Simulation summary

Task: estimate the r2SCAN+U shifted to the HSE06 gap result for FrNiInF₆ [Imma].
Answer: photon energy hν at the 1 per micron onset of direct absorption 5.73 eV, calculated blueshift of the absorption onset from the bandgap 1.00 eV, photon energy hν at the 10 per micron onset of direct absorption 7.46 eV, 589 nm absorption coefficient due to k-conserving transitions 0.00 per μm and ideal PCE at 0.5 μm absorber thickness (direct transitions only) 0.0 %